Calculated properties

| Crystal | Symmetry | System | Theory | Remark | Result |
|---|---|---|---|---|---|
| Ga₂Al₂B₃As₇ | I-4m2 | [100] axis strained uniaxially by +1.2% | DFT-PBEsol | - | directionally averaged hole effective mass (harmonic mean) 0.192 m0; strain-induced change in total energy 1.241 meV per atom; uniaxial stress (+ tensile, − compressive) 1.784 GPa |
| K₆NbVSe₈ | R3 | - | DFT-PBE | - | ΔE_f -1.09 eV per atom |
| TaCoAl | Cmmm | external pressure of 3 GPa | MACE-MPA-0 (machine-learned potential) | doubtful: it relaxed to a cell whose proportions differ from the given one's by over 8% | average volume per atom 14.0 Å^3/atom |
| Pb₂ScTaO₆ (lead scandium tantalate) | Pmm2 | - | DFT-PBE | - | average volume per atom 14.2 Å^3/atom |